First-principles data

Q: What does rev-vdW-DF2 give for PH2/Rh(211) (remark: some starts fell apart, so it may be short-lived)?
A: The shortest P-Rh distance (adsorbate P, surface Rh) is 2.26 Å and the d_P–H of the adsorbed species is 1.42 Å.